Simulation summary

With r2SCAN+rVV10, we obtain for the Rh(111)–Sc2Si2O7(110) interface an interlayer distance at the interface of 2.05 Å.
With r2SCAN+rVV10, we obtain for the Rh(111)–MoO2(−101) interface an interlayer distance at the interface of 1.65 Å.